First-principles data

Formula	Functional	Remark	Result
reaction (Cp)* → cyclo[CCHCHCHCH]* + H* on Ni-terminated δ-Ni2Si(100) (axes b < a < c)	RPBE//rev-vdW-DF2	-	activation barrier from the adsorbed reactant 1.07 eV
CH3NH2(ads) → CH2NH2(ads) + H(ads) on HfN(100) with mixed Hf/N termination	RPBE//rev-vdW-DF2	the program warned about an electronic state	activation barrier from the adsorbed reactant 1.61 eV; energy of the transition state relative to the gas-phase reactant 1.05 eV